We ran DFT-PBE on HfTiSi2O8 (Pm) (-3% biaxial strain in the (001) plane, other dimensions held) and found that its average in-plane normal stress (+ tensile, − compressive) is -17.67 GPa.